DFT results

amorphous mixed oxide of indium, gallium and zinc in the atomic proportions 10:1:1, In atom (bonded to 6 O; 3.50 Å from the defect) at an O vacancy (charge 0; the missing O was bonded to 2 Ga and 1 Zn; nearest metals Ga at 1.5 Å, Ga at 1.7 Å, Zn at 2.1 Å, Ga at 3.2 Å and In at 3.5 Å) by r2SCAN (remark: not checked against measurements; a learned potential made the glass; it may ionize in a larger cell; with the core hole its sign may differ) → In 1s XPS binding energy shift (initial-state approximation) referenced to the mean of all In sites in the defect-free film 0.20 eV, defect-induced initial-state shift in the In 1s binding energy of the same atom 0.08 eV
Cl at the asymmetric 104° grain boundary (2 -3 5)/(-1 0 -1) in MnP-type NiSi, lowest arrangement found, 3.16 solute atoms per nm² by r2SCAN (remark: not checked against measurements; the solute changed the boundary's structure; counted from an added atom in the bulk, though it's lower there on a host's site; a lower structure may exist) → segregation energy from an interstitial site in bulk NiSi (negative if bound) (mean per solute atom) -4.52 eV